Compound	Space group	System	Theory	Remark	Result
a-SiO2 slab with 4.1 surface OH per nm²	-	reaction [CH3O3S]* + Hf(NMe2)4 → NMe2* + [CH3O3S]Hf(NMe2)3 (Hf(NMe2)4 = tetrakis(dimethylamido)hafnium) at a full inhibitor layer of methanesulfonic acid (bound by MeSO3H + OH* → CH3SO3* + H2O; 3.4 per nm²), 1.45 nm² cell	rev-vdW-DF2//r2SCAN+rVV10	not checked against measurements; an unconfirmed saddle; one patch of a glass that a learned potential made; the slab has a lower form	TS energy relative to separated reactants 0.14 eV; surface reaction barrier starting from the adsorbed state 0.88 eV
monoclinic HfO2	P21/c	H interstitial, net spin 1 μB at charge 0 and 0 μB at charge -1	DD-r2SCAN	one charge is never the lowest (negative U); such barriers missed their lab check, and real ones can be far lower	classical activation energy for electron capture at charge 0, from the CC diagram 0.35 eV; Marcus-theory energy barrier to electron capture, initial charge 0 0.28 eV